At the r2SCAN meta-GGA level, Rh₂Mg₃Sr [P6/mmm, no. 191] shows an interband ε_2 at 3 eV of 10 and an interband ε_2 at 5 eV of 2.8.
According to r2SCAN meta-GGA, Ag2Au9In [P4/mmm] has a nearest-neighbour bond length d(Ag–Au) of 2.90 Å, a nearest-neighbour Au–Au distance of 2.90 Å and a nearest-neighbour bond length d(Au–In) of 2.94 Å.
At the HSE06 hybrid DFT level, AuCs₂ICl₆ [I4/mmm, no. 139] shows a computed smallest valence-to-conduction band separation at the same k-point of 0.83 eV, a bandgap calculated with spin–orbit coupling (SOC) of 0.45 eV and a computed smallest same-k valence-to-conduction gap with SOC of 0.55 eV.
According to r2SCAN meta-GGA, Pt₂Rh [Immm, no. 71] has a B_0 of 246 GPa.
At the r2SCAN meta-GGA level, GaNb₆Ge [Pm-3, no. 200] shows an ω_p of 3.97 eV, an rms electron group velocity at E_F of 2.67 ×10⁵ m/s and an electrical resistivity times electron MFP of 9.05 ×10⁻¹⁶ Ω m².
At the r2SCAN + spin-orbit coupling level, KRb₃Te₂ [P-4m2, no. 115] shows a hole-band spin splitting of 0.00 meV and a magnitude of the conduction-band spin splitting of 0.00 meV.
At the r2SCAN meta-GGA level, PuThNa₂N₄ [P2/m, no. 10] shows a volume per atom of 15.6 Å^3/atom.
According to r2SCAN+rVV10, MoW₂S₆ [P-6m2, no. 187] has a computed direct-gap volume deformation potential a_V of -1.00 eV and a K of 36.4 GPa.
At the r2SCAN shifted to the HSE06 gap + spin-orbit coupling level, Al₂TlRbBr₈ [R-3, no. 148] shows a long-wavelength index of refraction of 1.80, an optical permittivity ε_opt of 3.25, an index of refraction at 589 nm of 1.84, a birefringence Δn at long wavelengths of 0.010, a 589 nm birefringence of 0.012 and a V_d of 28.
According to r2SCAN+rVV10, NH₄AlF₄ [P4₂/mbc, no. 135] has an average Bader charge of N of -1.17 e, an average Bader charge of H of 0.51 e, an average Bader charge of Al of 2.65 e and an average Bader charge of F of -0.88 e.
At the r2SCAN meta-GGA level, Cr₂CaAs₂ [I4/mmm, no. 139] shows an abs. cross section per particle volume (small sphere in water, 400–700 nm) of 15 μm²/μm³ and an abs. cross section per particle volume (small sphere in water, 700–1350 nm) of 10 μm²/μm³.
According to r2SCAN meta-GGA, Y2Co2Zn3 [C2/m] has a C46 of 9.2 GPa.
At the r2SCAN meta-GGA level, La2Au6Zn [P-3m1] shows a Fermi-level DOS including spin-orbit effects of 0.42 per eV per atom.
According to r2SCAN meta-GGA, Ba2GaTaO6 [R-3m] has a heat of formation of -2.97 eV/atom.
According to r2SCAN+rVV10, ZrMnTe₄ [P2/m, no. 10] has a nearest-neighbour bond length d(Mn–Te) of 2.74 Å and a nearest-neighbour bond length d(Zr–Te) of 2.87 Å.
According to HSE06 hybrid DFT, CaFe2O4 [Pmmn] has a computed band gap of 2.49 eV. In experiments on CaFe2O4 (orthorhombic, Pnma), the band gap is 1.9 eV.